When the etch step (*O)3SiF + HCl(g) + NH3(g) → (*O)2SiClF + *OH + NH3(g) (HCl breaking the Si-O back bond, with NH3 as the proton's relay) on amorphous SiO2 surface bearing 4.1 OH per square nanometer (Si site, starting coordination 1 F (1.58 Å) + 3 O (1.60, 1.61, 1.63 Å), rupture of the 1.63 Å bond, lateral cell area 1.45 nm²) is calculated with r2SCAN+rVV10 (remark: one patch of a glass that a learned potential made; one site of one small amorphous model; the reference surface relaxed to a lower form; the saddle covers only a later part of the step; the surface is metastable, as it has a lower form), the Si-Cl distance at the transition state (a bond that the reaction forms) is 2.11 Å, the N-H distance at the transition state (a bond that the reaction forms) is 1.02 Å, the O-H distance at the transition state (a bond that the reaction forms) is 1.23 Å, the Cl-H distance at the transition state (a bond that the reaction breaks) is 3.38 Å, the N-H distance at the transition state (a bond that the reaction breaks) is 1.27 Å and the Si-O distance at the transition state (a bond that the reaction breaks) is 2.26 Å.

We ran ωB97M-V//ωB97X-D3(BJ) on dissociative electron ionisation of an isolated SiFBr2I molecule giving neutral SiBr2I, F⁺ and 2 outgoing electrons (remark: not checked against measurements) and found that its thermochemical threshold energy at 0 K is 23.77 eV.

When a Be_C center in cubic carbon (Fd-3m) (total magnetic moment 1 μB for q = -1 and 0 μB for q = -2) is calculated with HSE06, the transition level above valence band (-1/-2) is 2.25 eV and the transition level below conduction band (-1/-2) is 3.05 eV.

When the etch step (*Si)SiF3 → *SiF + SiF2(g) (SiF2 leaving; once the site has reacted with 2 F2) on Si(100)-(2×1), with one F on each dimer atom (1.18 nm² cell) is calculated with HSE06-D3(BJ)//r2SCAN+rVV10 (remark: r2SCAN+rVV10 missed its lab check on desorption), the reaction energy (to the separated products) is 2.40 eV and the desorption energy of the gaseous product is 0.37 eV.

When isopropoxodimethylaluminium adsorbed on TiN(111), with a full layer of O in the places of the next N, and H on one O in three (0.93 nm² cell) is calculated with RPBE//r2SCAN+rVV10 (remark: not checked against measurements), the molecular adsorption energy (negative if bound) is 0.19 eV.

When the Σ = 3 asymmetrical [1-10] tilt boundary (110)/(114) in b.c.c. tantalum is calculated with r²SCAN (remark: not checked against measurements; may depend on the cell's size), the work of separation is 4.39 J/m².

We ran scalar-relativistic r2SCAN on an isolated system of one neutral oxygen atom and one neutral magnesium atom (lowest-energy spin-unrestricted solution found) (remark: spin-contaminated, so the true ground state's may differ) and found that its net number of unpaired spins (0.125 Å apart) is 0.00, its net number of unpaired spins (1 Å apart) is 0.00, its net number of unpaired spins (1.1 Å apart) is 0.00, its net number of unpaired spins (1.2 Å apart) is 0.00, its net number of unpaired spins (1.3 Å apart) is 0.00 and its net number of unpaired spins (1.4 Å apart) is 0.00.

When an H atom (of a hydroxyl; nearest O at 0.974 and 2.01 Å; its O has Zn at 2.04 Å (which has 5 O), Zn at 2.05 Å (4 O), Ga at 2.11 Å (5 O)) at interstitial H (charge -1; as a hydroxyl; nearest metals Zn at 2.5 Å, Zn at 2.6 Å, Zn at 2.7 Å, Ga at 2.8 Å and Ga at 2.8 Å) in amorphous In-Ga-Zn oxide (In:Ga:Zn = 1:3:6) is calculated with LAK on r2SCAN geometries (remark: such values missed their lab check, which had only other elements; a learned potential made the glass; metals trap two of the electrons, and in HSE06 such forms are almost never as stable as charge +1), the quadrupole coupling C_Q of ²H is 0.271 MHz and the field-gradient asymmetry η is 0.02.

When the O adatom on the (111) surface of cubic nickel (Fm-3m) (O in an hcp hollow at the {100}-microfaceted (A) step of unreconstructed (557), coordinated to 2 terrace Ni and 1 Ni at the base of the step, terrace width 12.0 Å, O spacing 7.3 Å along the step) is calculated with GGA-PBEsol, the magnetic moment of O is 0.1 μB.

We ran r2SCAN+rVV10//rev-vdW-DF2 on H loss from adsorbed cyclopentadienyl to give cyclo[CCHCHCHCH]* and H* on Al-terminated RuAl(100) (remark: the same calculation in rev-vdW-DF2 missed its lab check) and found that its activation barrier from the adsorbed reactant is 1.67 eV.

When the aqueous [Mn(HO2)2(H2O)4] complex (octahedral, sextet, ligand bound by 2 O, protonated at O ×2; ligand, in any protonation state: peroxide) is calculated with ωB97M-V/SMD//B3LYP-D4 with no outer waters, the lowest Wiberg bond order from Mn to the ligand's O is 0.26, the highest Wiberg bond order from Mn to the ligand's O is 0.27, the lowest Wiberg bond order from Mn to water is 0.11 and the highest Wiberg bond order from Mn to water is 0.13.

We ran HSE06-D3(BJ)//r2SCAN+rVV10 on the reaction O-H* + GaCl3 → O-GaCl2* + HCl (first ligand exchange) on hydroxylated wurtzite ZnO(0001), OH_br density = 5.6 nm⁻² (br = bridging) (1.08 nm² slab cell) (remark: r2SCAN+rVV10 missed its lab check on barriers; the polar slab has an unscreened field; the saddle may be that of another motion) and found that its activation barrier (from an intermediate) is 2.09 eV, its transition-state energy (relative to the separated reactants) is -2.03 eV, its reverse barrier (from an intermediate) is 1.38 eV and its overall barrier (largest rise from any state to a later one, desorption included) is 2.59 eV.

When a Ga atom (bonded to 4 O at 1.83 to 1.94 Å) in In-Ga-O in the amorphous phase (In:Ga at. ratio 2:1) (quenched sample no. 1, free of defects) is calculated with LAK on r2SCAN geometries (remark: such values missed their lab check; a learned potential made the glass), the quadrupole coupling C_Q of ⁷¹Ga is 19.4 MHz.

We ran HSE06 on r2SCAN geometries on an O atom (neighbours Ga at 1.95 Å (which has 5 O), Ga at 1.96 Å (5 O), In at 2.11 Å (5 O); H at 2.26 Å; 2.26 Å from the defect) at interstitial H (charge 0; as H on metal; nearest metals In at 1.9 Å, Ga at 2.3 Å, In at 2.5 Å, Ga at 2.9 Å and In at 3.1 Å) in In-Ga-O in the amorphous phase (In:Ga at. ratio 1:1) (remark: a learned potential made the glass; the structure isn't a minimum in HSE06; this form is never the stable one in HSE06) and found that its net s spin on the atom (in its PAW sphere) is 0.007 electrons and its net p spin on the atom (in its PAW sphere) is 0.183 electrons.

We ran r²SCAN on GaN (wurtzite), Sc content 4.17% of cation sites (fully relaxed, single Ga46Sc2N48 SQS, single domain) (remark: not checked against measurements) and found that its piezoelectric constant e33 is 0.81 C/m², its piezoelectric constant e31 is -0.42 C/m², its piezoelectric constant e15 is -0.28 C/m² and its piezoelectric constant e31,f of a clamped film is -0.63 C/m².

When Be on Si's site in zinc-blende GeSi (F-43m) (ordered model, charge -2) is calculated with HSE06, the on-site force constant of Be (in any direction) is 9.2 eV/Å².

When MoCl5 adsorbed on a full inhibitor layer of (dimethylamino)trimethylsilane (bound by SiMe3(NMe2) → SiC4H12N* + CH3*; 0.9 per nm²) on bare noncrystalline Al2O3 (lateral cell area: 1.11 nm²) is calculated with HSE06-D3(BJ)//r2SCAN+rVV10 (remark: not checked against measurements; includes a rearrangement of the surface; one patch of a glass that a learned potential made), the molecular adsorption energy (negative if bound) is -1.64 eV.

When an extra N atom in amorphous WSi2 (mean over cells) is calculated with r²SCAN (remark: not checked against measurements; a learned potential made the glass), the zero-point correction to the solution energy at the most stable site (from N2 gas) is 0.03 eV, the zero-point correction to the activation energy of permeation (from N2 gas) is 0.00 eV and the zero-point correction to the activation energy of diffusion is -0.04 eV.

We ran r²SCAN on a Ga atom (bonded to 4 O at 1.82 to 1.97 Å) in amorphous InGaZnO_x (In/Ga/Zn molar ratio 2/2/1) (quenched sample no. 4, free of defects) (remark: such values missed their lab check; a learned potential made the glass) and found that its quadrupole coupling C_Q of ⁷¹Ga is 31.0 MHz and its field-gradient asymmetry η is 0.70.

When the reaction C6H6N* + H2 → aniline + H* at a full inhibitor layer of aniline (bound by aniline + OH* → C6H6N* + H2O; 3.6 per nm²) on OH-terminated wz-CoO(0001), 5.7 bridge-bonded OH per nm², a model for cobalt's native oxide (surface cell area 1.40 nm², p = 10 Pa) is calculated with transition-state theory on r2SCAN+rVV10 (remark: this method missed its lab check on layers' densities and losses; the reference surface relaxed to a lower form; the surface rearranged as it relaxed), the log10 of the reverse rate constant in s⁻¹ (250 °C) is 10.4, the Arrhenius activation energy of desorption of the gaseous product (250 °C) is 0.91 eV, the log10 of the prefactor of desorption of the gaseous product in s⁻¹ (250 °C) is 18.0, the log10 of the rate constant of desorption of the gaseous product in s⁻¹ (250 °C) is 9.2 and the log10 of the reaction probability per collision (250 °C) is -8.2.

We ran HSE06-D3(BJ)//r2SCAN+rVV10 on the reaction Mg* + 2 F* + 2 NH3(g) → Mg vacancy + MgF2(NH3)2(g) at a top Mg atom (originally bonded to 5 F) on (110)-oriented MgF2 surface (lateral cell area of 1.58 nm²) (remark: not checked against measurements) and found that its overall reaction energy per atom removed is 3.72 eV.

When gaseous In(CH2SiMe3)Cl2 (name: dichloro(trimethylsilylmethyl)indium) is calculated with binary-encounter-Bethe (BEB) theory on Hartree-Fock orbitals with an ωB97M-V threshold (remark: not checked against measurements), the total electron-impact ionization cross section at 70 eV is 23.5 Å², the total electron-impact ionization cross section at 100 eV is 22.8 Å², the total electron-impact ionization cross section at 200 eV is 18.1 Å², the total electron-impact ionization cross section at 500 eV is 10.6 Å² and the total electron-impact ionization cross section at 1000 eV is 6.45 Å².

When AlN (wurtzite, overall cation-site occupancy: Mg 12.5%, Hf 12.5%, dopants only in every other basal plane) (supercell of Al36Mg6Hf6N48, σij = 0 for all components) is calculated with r²SCAN (remark: the same calculation in r2SCAN+rVV10 missed its lab check), the optical permittivity perpendicular to c is 4.65 and the optical permittivity along c is 4.82.

We ran B2GP-PLYP-D3(BJ)//ωB97X-D3(BJ) on dissociative electron capture by gaseous Fe(C2H4)(CO)4 to form the Fe(C2H4)(CO)3⁻ anion and neutral CO (remark: not checked against measurements; the double hybrid and the other functionals disagree; spin-contaminated) and found that its thermochemical threshold energy at 0 K is 1.37 eV.